First-principles data

HSE06 on r2SCAN geometries run on amorphous InGaZnO4 (cooled at 270 K/ps), In atom (bonded to 5 O; 3.48 Å from the defect) at an O vacancy holding one H (charge +1; as H on metal; the missing O was bonded to 2 In and 2 Zn; nearest metals Zn at 2.0 Å, Zn at 2.0 Å, In at 2.1 Å, Zn at 3.2 Å and Ga at 3.3 Å) (remark: such values missed their lab check, which had only other elements; a learned potential made the glass; includes a lasting rearrangement of the glass) finished: indium-115 quadrupolar coupling C_Q = -202 MHz
HSE06 on r2SCAN geometries run on amorphous In-Ga-Zn oxide (In:Ga:Zn = 10:1:1), In atom (bonded to 6 O; to 5 O without the defect; 2.90 Å from the defect) at interstitial H (charge +1; as a hydroxyl; nearest metals In at 2.5 Å, In at 2.6 Å, In at 2.8 Å, In at 2.9 Å and In at 2.9 Å) (remark: such values missed their lab check, which had only other elements; a learned potential made the glass; the structure isn't a minimum in HSE06; includes a lasting rearrangement of the glass) finished: indium-115 quadrupolar coupling C_Q = -402 MHz
HSE06 on r2SCAN geometries run on amorphous In-Ga-O with In:Ga = 1:1, In atom (bonded to 6 O; 3.19 Å from the defect) at interstitial H (charge -1; as H on metal; nearest metals Ga at 1.7 Å, Ga at 2.2 Å, In at 2.3 Å, In at 2.9 Å and Ga at 3.1 Å) (remark: such values missed their lab check, which had only other elements; a learned potential made the glass; usually not the lowest form at this charge; includes a lasting rearrangement of the glass) finished: indium-115 quadrupolar coupling C_Q = 365 MHz
HSE06 on r2SCAN geometries run on In2O3 in the amorphous phase, In atom (bonded to 5 O; to 6 O without the defect; 2.01 Å from the defect) at an O vacancy (charge 0; the missing O was bonded to 3 In; nearest metals In at 1.5 Å, In at 2.0 Å, In at 2.3 Å, In at 3.4 Å and In at 3.6 Å) (remark: such values missed their lab check, which had only other elements; a learned potential made the glass; it may ionize in a larger cell) finished: indium-115 quadrupolar coupling C_Q = -194 MHz
LAK on r2SCAN geometries run on amorphous In-Ga oxide (In:Ga = 3:1), In atom (bonded to 6 O at 2.13 to 2.34 Å), defect-free, quenched sample 3 (remark: such values missed their lab check, which had only other elements; a learned potential made the glass) finished: indium-115 quadrupolar coupling C_Q = 218 MHz
LAK on r2SCAN geometries run on amorphous 2:2:1 indium-gallium-zinc oxide, In atom (bonded to 5 O; 2.78 Å from the defect) at interstitial H (charge -1; as a hydroxyl; nearest metals In at 2.6 Å, Ga at 2.7 Å, In at 2.8 Å, In at 2.9 Å and In at 2.9 Å) (remark: such values missed their lab check, which had only other elements; a learned potential made the glass; the structure isn't a minimum in HSE06; metals trap two of the electrons, and in HSE06 such forms are almost never as stable as charge +1; includes a lasting rearrangement of the glass) finished: indium-115 quadrupolar coupling C_Q = 264 MHz
LAK on r2SCAN geometries run on amorphous 2:1:1 indium-gallium-zinc oxide, In atom (bonded to 6 O; 3.86 Å from the defect) at an O vacancy (charge 0; the missing O was bonded to 3 In and 1 Ga; nearest metals In at 1.8 Å, Ga at 1.9 Å, In at 2.6 Å, In at 3.4 Å and In at 3.6 Å) (remark: such values missed their lab check, which had only other elements; a learned potential made the glass) finished: indium-115 quadrupolar coupling C_Q = -197 MHz
HSE06 on r2SCAN geometries run on amorphous In-Ga-O with In:Ga = 2:1, In atom (with a share of the trapped electrons; neighbours O at 2.05, 2.14, 2.18 and 2.20 Å; nearest metal In at 2.78 Å; 4.86 Å from the defect) at interstitial H (charge -1; as a hydroxyl; nearest metals Ga at 2.4 Å, In at 2.5 Å, Ga at 2.6 Å, In at 2.6 Å and In at 2.7 Å) (remark: such values missed their lab check, which had only other elements; a learned potential made the glass; metals trap two of the electrons, and in HSE06 such forms are almost never as stable as charge +1) finished: indium-115 quadrupolar coupling C_Q = -139 MHz, EFG tensor asymmetry = 0.87